baddeleyite-type hafnium oxide, Ni interstitial defect, charge -1, spin 1/2, about C1 symmetry, nucleus: O with 1 Ni at 1.94 Å and 3 Hf at 2.07 to 2.15 Å, 1.94 Å from the atom with the most spin by DD-PBE0 on HSE06 geometries (remark: this charge is never the stable one) -> isotropic part of the ¹⁷O hyperfine tensor -30.3 MHz, uniaxial hyperfine constant b of the oxygen-17 nucleus (A∥ = a + 2b) -11.2 MHz, e²qQ/h for ¹⁷O -1.73 MHz, Voronoi spin population of the atom 0.058 electrons
non-crystalline In–Ga–Zn oxide with [In]:[Ga]:[Zn] = 5:1:6, Ga atom (neighbours O at 1.82, 1.83, 1.87 and 1.89 Å; nearest metal Zn at 2.93 Å), pristine structure from quench run 1 by r2SCAN ΔSCF (remark: not checked against measurements; a learned potential made the glass) -> Ga 2p binding energy relative to the average for gallium in the defect-free film 0.16 eV
gas-phase dissociative ionization e⁻ + Zn(SiMe3)2 → Zn(SiMe3) + SiMe3⁺ + 2 e⁻ by PBE0-D3(BJ)//ωB97X-D3(BJ) (remark: not checked against measurements) -> thermochemical onset at 0 K 8.81 eV
a vacancy of W in free-standing monolayer WSe2 (2H) under 2% biaxial compression by dielectric-dependent range-separated hybrid r2SCAN (remark: such values missed their lab check) -> (0/+) donor level above the valence band 0.38 eV, (0/+) donor level below the conduction band 2.28 eV, absolute (+1/0) transition level (vacuum level = 0) -5.32 eV, (-/0) acceptor level above the valence band 1.42 eV, (-/0) acceptor level below the conduction band 1.24 eV, absolute (0/-1) transition level (vacuum level = 0) -4.28 eV
the reaction CHOH* → CH* + OH* on Al/Rh-terminated RhAl(110) by RPBE//rev-vdW-DF2 -> forward barrier Ea,fwd, referenced to the adsorbed reactant 0.45 eV
the gas-phase abstraction MoF6 + H → MoF5 + HF by PW6B95-D3(BJ)//ωB97X-D3(BJ) (remark: the same calculation in ωB97M-V missed its lab check on activation energies) -> doublet TS enthalpy relative to isolated reactants (T = 298 K) 21.0 kJ/mol
amorphous InGaZnO4 of low density (5.53 g/cm³), O atom (bonded to 3 In and 1 Zn; 3.66 Å from the defect) at interstitial H (charge -1; as a hydroxyl; nearest metals Ga at 2.4 Å, In at 2.6 Å, In at 2.8 Å, Ga at 2.8 Å and In at 2.8 Å) by LAK on r2SCAN geometries (remark: such values missed their lab check; a learned potential made the glass; the structure isn't a minimum in HSE06; metals trap two of the electrons, and in HSE06 such forms are almost never as stable as charge +1; includes a lasting rearrangement of the glass) -> oxygen-17 quadrupolar coupling C_Q 0.54 MHz
amorphous SiO2 with 1.4 free OH per nm², etch step (*O)3SiF + HF(g) → (*O)2SiF2 + *OH (HF breaking the Si-O back bond, with a neighbouring group of the surface as the proton's relay), at the Si that starts bonded to F at 1.58, O at 1.62, O at 1.64 and O at 1.66 Å, whose 1.62 Å bond breaks, 1.45 nm² cell by transition-state theory on HSE06-D3(BJ)//r2SCAN+rVV10 with a ωB97M-V cluster correction (remark: r2SCAN+rVV10 missed its lab check on barriers; one patch of a glass that a learned potential made; one site of one small amorphous model; the surface is metastable, as it has a lower form) -> log₁₀ of the barrier-crossing rate (s⁻¹ per free site) from the gas phase at 25 °C and 1 Torr -18.8, log₁₀ of the barrier-crossing rate (s⁻¹ per free site) from the gas phase at 250 °C and 1 Torr -9.7, log₁₀ of the barrier-crossing rate (s⁻¹ per free site) from the gas phase at 600 °C and 1 Torr -4.7, log10 k (k in s⁻¹, reaction from the adsorbed state, 25 °C) -14.8, log10 k (k in s⁻¹, reaction from the adsorbed state, 250 °C) -3.3, log10 k (k in s⁻¹, reaction from the adsorbed state, 600 °C) 2.8
non-crystalline In–Ga–Zn oxide with [In]:[Ga]:[Zn] = 1:3:2, In atom (neighbours O at 2.12, 2.12, 2.14, 2.15, 2.17 and 2.36 Å; nearest metal Zn at 3.13 Å), pristine structure from quench run 2 by LAK ΔSCF on r2SCAN geometries (remark: not checked against measurements; a learned potential made the glass) -> In 3d binding energy relative to the average for indium in the defect-free film -0.42 eV
La dopant on the Hf site at the 180° (010) domain wall in orthorhombic Pca2_1 Hf₀.₅Zr₀.₅O₂, with the tetragonal pattern kept and the polar layers in register, cations ordered in planes that alternate along c, at +1% biaxial strain across the polar axis, charge -1, defect at (0, 0, 0) of the non-polar parent's cell, one defect per 53 Å² of wall by HSE06 on r2SCAN+rVV10 geometries (remark: not checked against measurements; uncorrected for its images' field, which can attract the wall) -> energy of attraction between the defect and the domain wall (negative if they repel) 0.140 eV, energy difference between the two domains (absolute value) 0.001 eV
adsorbed O₂ on Ru(10-15) with preadsorbed C₂H₅ at 5.9 per nm², in-plane cell area 1.35 nm² by optB88-vdW//rev-vdW-DF2 (remark: the same calculation in rev-vdW-DF2 missed its lab check on clean surfaces; it may split as it lands; the layer has a lower arrangement that the search missed; the search may have missed a lower arrangement of the layer) -> binding energy to the surface (negative if bound) -2.11 eV
non-crystalline In–Ga–Zn oxide with [In]:[Ga]:[Zn] = 4:1:1, O atom (neighbours Ga at 1.91 Å (which has 3 O), In at 2.20 Å (6 O), In at 2.22 Å (5 O), In at 2.31 Å (6 O); 2.61 Å from the defect) at an O vacancy holding one H (charge -1; as H on metal; the missing O was bonded to 2 In and 1 Ga; nearest metals In at 1.7 Å, In at 1.8 Å, In at 2.1 Å, In at 3.0 Å and In at 3.6 Å) by DFT (r2SCAN) (remark: such values missed their lab check; a learned potential made the glass; it may ionize in a larger cell; metals trap two of the electrons, and in HSE06 such forms are almost never as stable as charge +1) -> oxygen-17 quadrupolar coupling C_Q -0.97 MHz, asymmetry parameter η of the electric field gradient tensor 0.64
amorphous Ta2O5 with 4.7 OH per nm², MoCl5 adsorbed on a full inhibitor layer of acetylacetone (enol) (bound by Hacac + OH* → C5H7O2* + H2O; 3.1 per nm²), less one molecule per cell,, 1.27 nm² cell by transition-state theory on HSE06-D3(BJ)//r2SCAN+rVV10 (remark: not checked against measurements; one patch of a glass that a learned potential made; the slab has a lower form; with estimated vibrations) -> Arrhenius desorption activation energy of the intact molecule at 400 °C 1.53 eV, log10 of the molecular desorption rate constant in s⁻¹ at 250 °C 2.5, log10 of the molecular desorption rate constant in s⁻¹ at 400 °C 5.8, log10 of the molecular desorption rate constant in s⁻¹ at 550 °C 7.9
bond cleavage in CH₂CHCC* yielding CHCHCC* and H* on the Mo/N-terminated (001) facet of β-phase Mo₂N by harmonic transition-state theory on RPBE//rev-vdW-DF2 -> log10 of the backward rate constant in site⁻¹ s⁻¹ at 300 °C and unit coverages 8.3
4H-silicon carbide, pair made of a H interstitial defect and an O interstitial defect, 4H polytype, charge +1, Cs symmetry, local vibrational mode: the 6th highest of 7, in a phonon gap by DFT (r2SCAN) (remark: its lab check passed, but had no case like this) -> deuterium isotopic shift Δν in the harmonic approximation (D substituted for the defect H) -19.2 cm^-1, harmonic H/D frequency ratio with the defect's H replaced by D 1.027, ν_harm(¹⁸O) − ν_harm(¹⁶O) for isotopic substitution of the defect O -19.4 cm^-1
Cl(ads) on CoSi₂(110), Co/Si-terminated by detailed balance with unit sticking on rev-vdW-DF2 (remark: this method missed its lab check on binding energies) -> log10 k_des(200 °C) in s⁻¹ -21.2, log10 k_des(300 °C) in s⁻¹ -15.0, log10 k_des(400 °C) in s⁻¹ -10.7